Simulation summary

When K₃I₂Br [P3̄m1] is calculated with r²SCAN + spin-orbit coupling, the r2SCAN E_g w/ SOC is 4.24 eV.
We ran r²SCAN+U on Ba2CoTaO6 [Immm] and found that its number of electrons in occupied 5p states per Ba atom is 5.9, its occupied Ba 5p band center relative to the valence band maximum is -10.12 eV, its number of electrons in occupied 3d states per Co atom is 6.8, its occupied Co 3d band center relative to the valence band maximum is -4.74 eV, its number of electrons in occupied 5d states per Ta atom is 2.5 and its occupied Ta 5d band center relative to the valence band maximum is -3.31 eV.
When VMnNiPt [Pmmm] is calculated with r2SCAN meta-GGA, the number of electrons in occupied 3d states per V atom is 3.9, the centre of gravity of the occupied V 3d states with respect to the Fermi energy is -2.13 eV, the number of electrons in occupied 3d states per Mn atom is 5.7, the centre of gravity of the occupied Mn 3d states with respect to the Fermi energy is -2.74 eV, the number of electrons in occupied 3d states per Ni atom is 8.8 and the centre of gravity of the occupied Ni 3d states with respect to the Fermi energy is -2.03 eV.
When RbNa₂InBr₄ [P2/m] is calculated with r²SCAN+rVV10 shifted to the HSE06 gap, the photon energy at which the direct absorption coefficient reaches 1 μm⁻¹ is 3.78 eV, the calculated optical absorption onset relative to E_g is 0.29 eV, the photon energy at which the direct absorption coefficient reaches 10 μm⁻¹ is 4.06 eV, the direct absorption coefficient at 589 nm is 0.00 per μm and the photovoltaic efficiency limit of a 0.5 μm film from direct optical transitions is 0.3 %.